- ScMnGe (P-62m): GGA-PBE magnetic moment 0.72 μB/atom
- zircon-type ScPO4 (I4_1/amd): r2SCAN+rVV10 magnetic moment 0.00 μB/atom
- Chevrel-phase Mo3S4: r2SCAN+rVV10 magnetic moment 0.00 μB/atom
- MnF2 (Fd-3m): r²SCAN magnetic moment 0.00 μB/atom
- SrAuAl2Si (I4mm): GGA-PBE magnetic moment 0.00 μB/atom
- Th2Pd5In4 (R3m): r²SCAN magnetic moment 0.00 μB/atom
- NbMnAs (P4/nmm): r²SCAN magnetic moment 0.73 μB/atom
- Sc2MnRh5B2 (P4/mbm): GGA-PBE magnetic moment 0.00 μB/atom